With r²SCAN+U, we obtain for monoclinic Ba2Mn(BO3)2 (C2/m, monoclinic) an electron m* at 23° relative to the a–b plane normal of 0.63 m_0, an electron effective mass m_e* along the b direction of 1.7 m_0 and a conduction-band effective mass along the [10−1] axis of 1.9 m_0.

Calculations on tetragonal Ag15InGa4 (P4/mmm, tetragonal) with DFT (r2SCAN) yield a real part ε_1 of the complex permittivity for 633 nm light of -22 and an absorptive part ε_2 of the complex permittivity for 633 nm light of 5.8.